Simulation summary

With DFT (PBEsol), we obtain for LiC$_{2}$O$_{2}$ [C2/m, no. 12] a lowest optical phonon at the zone centre (negative if imaginary) of 86.52 cm⁻¹.
With PET-OMat-S (machine-learned potential), we obtain for YScCu$_{2}$Si$_{2}$ [Imm2, no. 44] a highest zone-centre vibration of the computed cell of 361.6 cm⁻¹.